gaseous MgH(tBu)⁻, doublet, anion of: (tert-butyl)hydridomagnesium by ωB97X-D3(BJ) → q$_{Hirshfeld}$(Mg) -0.10 e, partial charge (Hirshfeld) of the lone H on central Mg -0.32 e, Hirshfeld charge of the tBu ligand -0.58 e, Hirshfeld ρ$_{s}$(Mg) 0.81, Hirshfeld spin population of the monatomic H ligand on the central Mg 0.05, Hirshfeld spin population on the tert-butyl ligand 0.14
gaseous Mg(vinyl)2⁻, doublet, anion of: divinylmagnesium by ωB97X-D3(BJ) → q$_{Hirshfeld}$(Mg) 0.05 e, least positive Hirshfeld charge on one vinyl ligand -0.54 e, most positive Hirshfeld charge on one vinyl ligand -0.51 e, Hirshfeld ρ$_{s}$(Mg) 0.80, lowest Hirshfeld spin population on one vinyl ligand 0.09, highest Hirshfeld spin population on one vinyl ligand 0.11
gaseous MgO, name: magnesium monoxide by ωB97X-D3(BJ) → q$_{Hirshfeld}$(Mg) 0.43 e, q$_{Hirshfeld}$(O) -0.43 e
gaseous MgH(OiPr), name: hydrido(isopropoxo)magnesium by ωB97X-D3(BJ) → q$_{Hirshfeld}$(Mg) 0.63 e, partial charge (Hirshfeld) of the lone H on central Mg -0.24 e, net Hirshfeld charge on the OiPr ligand -0.39 e
gaseous MgMe(OH), name: hydroxo(methyl)magnesium by ωB97X-D3(BJ) → q$_{Hirshfeld}$(Mg) 0.70 e, Hirshfeld (stockholder) charge of the coordinated methyl group -0.30 e, Hirshfeld charge on the OH ligand -0.39 e
gaseous MgCl(NMe2)⁻, doublet, anion of: chloro(dimethylamido)magnesium by ωB97X-D3(BJ) → q$_{Hirshfeld}$(Mg) 0.07 e, q$_{Hirshfeld}$(Cl) -0.50 e, NMe₂ fragment Hirshfeld charge -0.57 e, Hirshfeld ρ$_{s}$(Mg) 0.85, Hirshfeld ρ$_{s}$(Cl) 0.05, Hirshfeld α − β electron population of the N(CH₃)₂ fragment 0.10
gaseous MgI2⁻, doublet, anion of: magnesium diiodide by ωB97X-D3(BJ) → q$_{Hirshfeld}$(Mg) 0.01 e, Hirshfeld charge per I atom -0.51 e, Hirshfeld ρ$_{s}$(Mg) 0.82, Hirshfeld spin population on each I atom 0.09
gaseous MgMe2, name: dimethylmagnesium by ωB97X-D3(BJ) → q$_{Hirshfeld}$(Mg) 0.66 e, net charge on each methyl ligand from Hirshfeld population analysis -0.33 e
gaseous MgCp2⁻, doublet, anion of: bis(cyclopentadienyl)magnesium by ωB97X-D3(BJ) (remark: the ion is at best metastable) → q$_{Hirshfeld}$(Mg) 0.26 e, least positive Hirshfeld charge on one cyclopentadienyl ligand -0.63 e, most positive Hirshfeld charge on one cyclopentadienyl ligand -0.62 e, Hirshfeld ρ$_{s}$(Mg) 0.68, Hirshfeld spin population on each cyclopentadienyl ligand 0.16
gaseous MgBr2⁺, doublet, cation of: magnesium dibromide by ωB97X-D3(BJ) → q$_{Hirshfeld}$(Mg) 0.95 e, Hirshfeld charge per Br atom 0.02 e, Hirshfeld ρ$_{s}$(Mg) 0.00, Hirshfeld spin population on each Br atom 0.50
gaseous MgO⁻, doublet, anion of: magnesium monoxide by ωB97X-D3(BJ) → q$_{Hirshfeld}$(Mg) -0.20 e, q$_{Hirshfeld}$(O) -0.80 e, Hirshfeld ρ$_{s}$(Mg) 0.67, Hirshfeld ρ$_{s}$(O) 0.33
gaseous MgCl(OSiMe3)⁺, doublet, cation of: chloro(trimethylsiloxo)magnesium by ωB97X-D3(BJ) → q$_{Hirshfeld}$(Mg) 0.84 e, q$_{Hirshfeld}$(Cl) -0.31 e, Hirshfeld charge on the trimethylsiloxo ligand 0.47 e, Hirshfeld ρ$_{s}$(Mg) 0.00, Hirshfeld ρ$_{s}$(Cl) 0.00, Hirshfeld spin population on the trimethylsiloxo ligand 1
gaseous MgCp(SMe), name: (cyclopentadienyl)(methanethiolato)magnesium by ωB97X-D3(BJ) → q$_{Hirshfeld}$(Mg) 0.52 e, Cp ligand charge (Hirshfeld) -0.19 e, Hirshfeld charge on the methanethiolato ligand -0.33 e
gaseous Mg(NMe2)(OH), name: (dimethylamido)(hydroxo)magnesium by ωB97X-D3(BJ) → q$_{Hirshfeld}$(Mg) 0.75 e, NMe₂ fragment Hirshfeld charge -0.36 e, Hirshfeld charge on the OH ligand -0.39 e
gaseous MgH, name: magnesium monohydride by ωB97X-D3(BJ) → q$_{Hirshfeld}$(Mg) 0.25 e, q$_{Hirshfeld}$(H) -0.25 e, Hirshfeld ρ$_{s}$(Mg) 0.86, Hirshfeld ρ$_{s}$(H) 0.14
gaseous MgCl(SMe)⁻, doublet, anion of: chloro(methanethiolato)magnesium by ωB97X-D3(BJ) → q$_{Hirshfeld}$(Mg) 0.01 e, q$_{Hirshfeld}$(Cl) -0.49 e, Hirshfeld charge on the methanethiolato ligand -0.52 e, Hirshfeld ρ$_{s}$(Mg) 0.87, Hirshfeld ρ$_{s}$(Cl) 0.05, Hirshfeld spin population on the methanethiolato ligand 0.08
gaseous MgMe(NH2), name: amido(methyl)magnesium by ωB97X-D3(BJ) → q$_{Hirshfeld}$(Mg) 0.68 e, Hirshfeld (stockholder) charge of the coordinated methyl group -0.32 e, amido ligand charge (Hirshfeld) -0.36 e
gaseous MgCp(SMe)⁺, doublet, cation of: (cyclopentadienyl)(methanethiolato)magnesium by ωB97X-D3(BJ) → q$_{Hirshfeld}$(Mg) 0.62 e, Cp ligand charge (Hirshfeld) -0.04 e, Hirshfeld charge on the methanethiolato ligand 0.41 e, Hirshfeld ρ$_{s}$(Mg) 0.03, Hirshfeld spin population of the cyclopentadienyl (Cp) group 0.01, Hirshfeld spin population on the methanethiolato ligand 0.96
gaseous MgCp⁻, singlet, anion of: (cyclopentadienyl)magnesium by ωB97X-D3(BJ) → q$_{Hirshfeld}$(Mg) -0.25 e, Cp ligand charge (Hirshfeld) -0.75 e
gaseous MgF(NH2)⁺, doublet, cation of: amidofluoromagnesium by ωB97X-D3(BJ) → q$_{Hirshfeld}$(Mg) 1.03 e, q$_{Hirshfeld}$(F) -0.40 e, amido ligand charge (Hirshfeld) 0.37 e, Hirshfeld ρ$_{s}$(Mg) 0.04, Hirshfeld ρ$_{s}$(F) 0.00, Hirshfeld ρ$_{spin}$(NH2) 0.96
gaseous MgCp(SMe)⁻, doublet, anion of: (cyclopentadienyl)(methanethiolato)magnesium by ωB97X-D3(BJ) → q$_{Hirshfeld}$(Mg) 0.11 e, Cp ligand charge (Hirshfeld) -0.56 e, Hirshfeld charge on the methanethiolato ligand -0.55 e, Hirshfeld ρ$_{s}$(Mg) 0.71, Hirshfeld spin population of the cyclopentadienyl (Cp) group 0.14, Hirshfeld spin population on the methanethiolato ligand 0.15
gaseous Mg(iPr-amd)⁻, singlet, anion of: (N,N'-diisopropylacetamidinato)magnesium by ωB97X-D3(BJ) → q$_{Hirshfeld}$(Mg) -0.38 e, Hirshfeld charge on the N,N'-diisopropylacetamidinato ligand -0.62 e
gaseous MgH(NEtMe), name: (ethylmethylamido)hydridomagnesium by ωB97X-D3(BJ) → q$_{Hirshfeld}$(Mg) 0.55 e, partial charge (Hirshfeld) of the lone H on central Mg -0.25 e, q$_{Hirshfeld}$(NEtMe) -0.29 e
gaseous Mg(OH)2, name: dihydroxomagnesium by ωB97X-D3(BJ) → q$_{Hirshfeld}$(Mg) 0.78 e, Hirshfeld partial charge of each hydroxide ligand -0.39 e
gaseous MgBr, name: magnesium monobromide by ωB97X-D3(BJ) → q$_{Hirshfeld}$(Mg) 0.37 e, q$_{Hirshfeld}$(Br) -0.37 e, Hirshfeld ρ$_{s}$(Mg) 0.92, Hirshfeld ρ$_{s}$(Br) 0.08
gaseous Mg(NEtMe)(OH)⁻, doublet, anion of: (ethylmethylamido)(hydroxo)magnesium by ωB97X-D3(BJ) → q$_{Hirshfeld}$(Mg) 0.05 e, q$_{Hirshfeld}$(NEtMe) -0.58 e, Hirshfeld charge on the OH ligand -0.47 e, Hirshfeld ρ$_{s}$(Mg) 0.83, spin population on the NMeEt fragment from Hirshfeld analysis 0.10, Hirshfeld spin population on the hydroxo ligand 0.06
gaseous Mg(NCO)2⁺, doublet, cation of: bis(isocyanato)magnesium by ωB97X-D3(BJ) → q$_{Hirshfeld}$(Mg) 1.02 e, least positive Hirshfeld charge on one isocyanato ligand -0.36 e, most positive Hirshfeld charge on one isocyanato ligand 0.34 e, Hirshfeld ρ$_{s}$(Mg) 0.02, lowest Hirshfeld spin population on one isocyanato ligand 0.01, highest Hirshfeld spin population on one isocyanato ligand 0.97
gaseous Mg(NMe2), name: (dimethylamido)magnesium by ωB97X-D3(BJ) → q$_{Hirshfeld}$(Mg) 0.39 e, NMe₂ fragment Hirshfeld charge -0.39 e, Hirshfeld ρ$_{s}$(Mg) 0.93, Hirshfeld α − β electron population of the N(CH₃)₂ fragment 0.07
gaseous Mg(thd)2⁻, doublet, anion of: bis(2,2,6,6-tetramethyl-3,5-heptanedionato)magnesium by ωB97X-D3(BJ) → q$_{Hirshfeld}$(Mg) 0.57 e, least positive Hirshfeld charge on one 2,2,6,6-tetramethyl-3,5-heptanedionato ligand -1.16 e, most positive Hirshfeld charge on one 2,2,6,6-tetramethyl-3,5-heptanedionato ligand -0.40 e, Hirshfeld ρ$_{s}$(Mg) 0.02, lowest Hirshfeld spin population on one 2,2,6,6-tetramethyl-3,5-heptanedionato ligand 0.00, highest Hirshfeld spin population on one 2,2,6,6-tetramethyl-3,5-heptanedionato ligand 0.97
gaseous Mg(SiH3)Cl⁺, doublet, cation of: chloro(silyl)magnesium by ωB97X-D3(BJ) → q$_{Hirshfeld}$(Mg) 0.85 e, summed Hirshfeld charge of the atoms in the silyl ligand 0.40 e, q$_{Hirshfeld}$(Cl) -0.26 e, Hirshfeld ρ$_{s}$(Mg) 0.30, sum of Hirshfeld atomic spin populations over the silyl ligand 0.66, Hirshfeld ρ$_{s}$(Cl) 0.04
gaseous MgCp2⁺, doublet, cation of: bis(cyclopentadienyl)magnesium by ωB97X-D3(BJ) → q$_{Hirshfeld}$(Mg) 0.53 e, least positive Hirshfeld charge on one cyclopentadienyl ligand -0.03 e, most positive Hirshfeld charge on one cyclopentadienyl ligand 0.50 e, Hirshfeld ρ$_{s}$(Mg) 0.03, lowest Hirshfeld spin population on one cyclopentadienyl ligand 0.10, highest Hirshfeld spin population on one cyclopentadienyl ligand 0.87
gaseous Mg(OH)(OiPr), name: hydroxo(isopropoxo)magnesium by ωB97X-D3(BJ) → q$_{Hirshfeld}$(Mg) 0.78 e, Hirshfeld charge on the OH ligand -0.39 e, net Hirshfeld charge on the OiPr ligand -0.39 e